Computed values

Within r2SCAN+SOC, neutral V_Ta in Nb6Ta2Ti (space group #12) (36-atom supercell) is found to have a density of states N(E) averaged over approximately EF ± 0.4 eV of 1.326 states/eV per atom.
Re_Ir in fcc iridium (space group #225) (6.25% Re-doped) was studied in HSE06, where its density of states N(E) averaged over approximately EF ± 0.4 eV equals 0.704 states/eV per atom.
Within r2SCAN+D4, Al2Au3 (space group #62) (remark: doubtful) is found to have a density of states N(E) averaged over approximately EF ± 0.4 eV of 0.210 states/eV per atom.
Within r2SCAN, Fe substituting for Ru in Ru2GeSi (space group Fm-3m) (1 in 16) is found to have a density of states N(E) averaged over approximately EF ± 0.4 eV of 0.184 states/eV per atom.
Pd_Ni (3-fold site) in Ni3NbTi4Ge4 (space group #6) (1 out of 6) was studied in MS0, where its density of states N(E) averaged over approximately EF ± 0.4 eV equals 0.658 states/eV per atom.
AgPt3Sr2Sb4 (space group #21) was studied in PBEsol, where its density of states N(E) averaged over approximately EF ± 0.4 eV equals 0.366 states/eV per atom.
Within PBEsol, Al2Co4NbTi (space group #123) is found to have a density of states N(E) averaged over approximately EF ± 0.4 eV of 0.600 states/eV per atom, a spin polarisation near the Fermi level of 31.07 %, a largest on-site spin moment of 0.778 μ_B, an E_MAE (easy axis > 0) of 0.005 meV per atom, a K_MCA (> 0 for an easy axis) of 0.059 MJ/m³ and an orbital magnetic moment of the most magnetic element of 0.023 μ_B.
Zr2TiRuN4 (space group P21/m) was studied in PBEsol, where its density of states N(E) averaged over approximately EF ± 0.4 eV equals 0.271 states/eV per atom.
V4CaO10 (space group #6) was studied in r2SCAN, where its density of states N(E) averaged over approximately EF ± 0.4 eV equals 0.188 states/eV per atom, its spin polarisation near the Fermi level equals 40.51 % and its largest on-site spin moment equals 0.616 μ_B.
NiWP (space group #189) was studied in HSE06, where its density of states N(E) averaged over approximately EF ± 0.4 eV equals 0.438 states/eV per atom.
Neutral V_Si (site 1 of 2) in Ni3RuSi8 (space group #69) (24-atom supercell) was studied in PBEsol, where its density of states N(E) averaged over approximately EF ± 0.4 eV equals 0.317 states/eV per atom.
Within r2SCAN, Rb_Ba in cubic NbBaO3 (1 out of 8) is found to have a density of states N(E) averaged over approximately EF ± 0.4 eV of 0.266 states/eV per atom.
Zr_Mg (11-fold site) in beta′-Mg9Si5 (1 out of 18) was studied in mBEEF, where its density of states N(E) averaged over approximately EF ± 0.4 eV equals 0.236 states/eV per atom.
Within PBEsol, AlTa2ZrC2 (space group #194) (remark: doubtful: the average over energy may be far from the value at the Fermi level itself, and can even change the other way) is found to have a density of states N(E) averaged over approximately EF ± 0.4 eV of 0.283 states/eV per atom.
Within PBEsol, IrCaB (space group #12) is found to have a density of states N(E) averaged over approximately EF ± 0.4 eV of 0.288 states/eV per atom.
Neutral Ca_i in La2Ca3 (space group #166) (35-atom supercell) was studied in HSE06, where its density of states N(E) averaged over approximately EF ± 0.4 eV equals 1.043 states/eV per atom.